DFT results

| Formula | Space group | System | Functional | Principal component of A(¹⁴N) with the smallest absolute value [MHz] | ¹⁴N principal hyperfine coupling constant (middle by magnitude) [MHz] | ¹⁴N HFC tensor principal value of greatest magnitude [MHz] | Core-polarization contribution to the ¹⁴N isotropic hyperfine coupling constant [MHz] |
|---|---|---|---|---|---|---|---|
| wurtzite AlN | P63mc | C on N's site next to Ti on Al's site, charge -1, spin 1/2, about Cs symmetry, nucleus: N with 3 Al at 1.85 to 1.86 Å and 1 Ti at 2.10 Å, 2.1 Å from the atom with the most spin | HSE06 | -0.46 | -4.71 | -4.77 | -0.45 |